Calculated properties

According to HSE06, Co diffusing interstitially in hexagonal lanthana (path: the lowest for long-range travel within one plane, charge 0) (remark: a rival form or path lies close; not checked against measurements) has a migration volume (positive if pressure raises the barrier) of -4.5 Å³.